Computed values

[r²SCAN ΔSCF on r²SCAN+rVV10 geometries] Si(100)-(2×1) with every dimer capped by one NH2 and one H, the NH2 groups aligned on one side of the row, C atom (bonded to 3 H and Al; one of 2 alike) of intact adsorbed AlMe2Cl, coverage = 0.85/nm2 (remark: not checked against measurements): C 1s core-level shift with respect to C bound to 3 H and Al in gaseous dimethylaluminum chloride = -2.31 eV, initial-state part of the C 1s shift (relative to C bonded to 3 H and Al in gaseous AlMe2Cl) = -1.21 eV, final-state (screening) part of the C 1s shift (relative to C bonded to 3 H and Al in gaseous AlMe2Cl) = -1.10 eV
[HSE06 ΔSCF on r²SCAN+rVV10 geometries] hydroxylated α-cristobalite SiO2(101) (single silanols, 4.9 OH/nm²), C atom (in C6H16HfN2; bonded to 2 H, N and C; one of 2 alike) of the adsorbed product of the step O-Hf(NEtMe)3* + H → O-Hf(NEtMe)2* + HNEtMe (earlier: Hf(NEtMe)4 binds at O-H and loses NEtMe as HNEtMe), coverage = 0.61/nm2 (remark: not checked against measurements; the product may have lower forms): C 1s chemical shift referenced to the carbon atom bonded to 2 H, N and C in the free tetrakis(ethylmethylamido)hafnium molecule = 0.00 eV
[HSE06 ΔSCF on r²SCAN+rVV10 geometries] OH-terminated m-HfO2(-111) (terminal OH: 2.3 nm⁻², bridging OH: 2.3 nm⁻²), C atom (in C6H16HfN2; bonded to 2 H, N and C; C-N 1.45 Å, C-C 1.52 Å) of the adsorbed product of the step O-H* + O-Hf(NEtMe)3* → (O)2Hf(NEtMe)2* + HNEtMe (earlier: Hf(NEtMe)4 binds at O-H and loses NEtMe as HNEtMe), coverage = 0.76/nm2 (remark: not checked against measurements; the product may have lower forms): C 1s chemical shift referenced to the carbon atom bonded to 2 H, N and C in the free tetrakis(ethylmethylamido)hafnium molecule = -0.10 eV
[r²SCAN ΔSCF on r²SCAN+rVV10 geometries] clean (10-10)-oriented GaN surface, C atom (in CH3In; bonded to 3 H and In) of reacted InMe3 (split into CH3In (on Ga and N), CH3 (on N) and CH3 (on Ga)), coverage = 1.01/nm2 (remark: not checked against measurements; other products may be lower): ΔEB(C 1s) relative to gas-phase TMIn (C bound to 3 H and In) = -0.41 eV, initial-state part of the C 1s shift (relative to C bonded to 3 H and In in gaseous InMe3) = 1.09 eV, final-state (screening) part of the C 1s shift (relative to C bonded to 3 H and In in gaseous InMe3) = -1.50 eV
[RPBE ΔSCF on r²SCAN+rVV10 geometries] clean (110)-oriented NiAl surface, C atom (in C5CrO5; bonded to Cr, and to 2 Ni and 2 Al of the surface) of reacted Cr(CO)6 (split into C5CrO5 (on Al and Ni) and CO (on Ni)), coverage = 1.08/nm2 (remark: not checked against measurements; other products may be lower): carbon 1s binding energy plus the work function of the adsorbate-free surface, relative to the 1s binding energy of carbon bonded to oxygen and chromium in Cr(CO)6 vapor = -5.75 eV
[r²SCAN ΔSCF on r²SCAN+rVV10 geometries] (110) surface of molybdenum with a 2×1 superstructure of oxygen in threefold hollows at half-monolayer coverage, C atom (in C5MoO5; bonded to O and Mo, and to 3 Mo of the surface) of reacted Mo(CO)6 (split into C5MoO5 (on Mo and O) and CO (on Mo)), coverage = 0.89/nm2 (remark: not checked against measurements; other products may be lower): C 1s core-level shift (work function of the adsorbate-free surface added) with respect to C bound to O and Mo in gaseous molybdenum hexacarbonyl = -3.57 eV, initial-state part of the C 1s shift (relative to C bonded to O and Mo in gaseous hexacarbonylmolybdenum, after adding the adsorbate-free surface's work function) = -0.04 eV, final-state (screening) part of the C 1s shift (relative to C bonded to O and Mo in gaseous hexacarbonylmolybdenum, after adding the adsorbate-free surface's work function) = -3.53 eV
[RPBE ΔSCF on r²SCAN+rVV10 geometries] clean (110)-oriented RuAl surface, C atom (bonded to H and 2 C, and to Ru of the surface; one of 2 alike) of intact adsorbed (benzene)(1,3-cyclohexadiene)ruthenium, coverage = 1.00/nm2 (remark: not checked against measurements; partly dissociated, with a bond stretched by over 18%; at best metastable, as a reacted form is lower): core-level C 1s binding-energy shift (relative to C bonded to H, 2 C and Ru in gaseous Ru(C6H6)(chd), 1.41, 1.42 and 2.24 Å from its heavy neighbours, after adding the adsorbate-free surface's work function) = -1.38 eV
[PBEsol ΔSCF on r²SCAN+rVV10 geometries] TiN(111), with a full layer of O in the places of the next N, and H on one O in three, C atom (in C6H19N2Si, which has no bond to the surface; bonded to 3 H and N; C-N 1.49 Å; one of 3 alike) of reacted SiMe2(NMe2)2 (turned into C6H19N2Si (with H from the slab, with no bond to the surface)), coverage 1.08 per nm² (remark: not checked against measurements; an idealized termination; other products may be lower; the hole is probably overscreened in this small cell; a charge-transfer final state, so the main line may lie higher): work-function-corrected C 1s BE shift (adsorbate-free surface Φ added) relative to C bonded to 3 H and N in gas-phase Me2Si(NMe2)2 = -0.11 eV
[PBEsol ΔSCF on r²SCAN+rVV10 geometries] bare Rh(111), C atom (bonded to 2 H and C, and to Rh of the surface; one of 2 alike) of intact adsorbed C2H4, coverage 1.01 per nm² (remark: not checked against measurements): C 1s core-electron binding energy shift (ΔCEBE) from C attached to 2 H and another C in an isolated C2H4 molecule, with the adsorbate-free slab's work function added = -1.83 eV
[r²SCAN ΔSCF on r²SCAN+rVV10 geometries] NH2/NH-terminated a-Si3N4 (4.3 NH2 nm⁻², 4.3 NH nm⁻²), C atom (bonded to H, 2 C and Mg; one of 6 alike) of intact adsorbed MgCp2, coverage = 0.86/nm2 (remark: not checked against measurements; one small patch, and a learned potential made the glass; the surface is metastable, as it has a lower form; partly dissociated, with a bond stretched by over 18%): chemical shift of the C 1s binding energy against C with H, 2 C and Mg neighbours in magnesocene vapour = -2.35 eV, initial-state part of the C 1s shift (relative to C bonded to H, 2 C and Mg in gaseous MgCp2) = -1.40 eV, final-state (screening) part of the C 1s shift (relative to C bonded to H, 2 C and Mg in gaseous MgCp2) = -0.95 eV
[HSE06 ΔSCF on r²SCAN geometries] monoclinic Ga2O3, carbon–carbon defect pair (C_O–C_O), charge +2, on the O site with 3 Ga at 1.84 to 1.94 Å, atom: C with 1 C at 1.25 Å and 3 Ga at 2.01 to 2.31 Å, part of the defect (remark: such values missed their lab check): ΔEB(C 1s) relative to C_i (q = +4) = -7.93 eV
[r²SCAN ΔSCF on r²SCAN+rVV10 geometries] bare NiSi(010), in the setting Pnma, whose b is the shortest axis, C atom (bonded to H and 2 C, and to Si of the surface; one of 3 alike) of intact adsorbed benzene, coverage 0.89 per nm² (remark: not checked against measurements; the thin slab distorts; the surface is metastable, as it has a lower form): core-level C 1s binding-energy shift (relative to C bonded to H and 2 C in gaseous C6H6, after adding the adsorbate-free surface's work function) = -1.02 eV, initial-state part of the C 1s shift (relative to C bonded to H and 2 C in gaseous C6H6, after adding the adsorbate-free surface's work function) = 1.52 eV, final-state (screening) part of the C 1s shift (relative to C bonded to H and 2 C in gaseous C6H6, after adding the adsorbate-free surface's work function) = -2.54 eV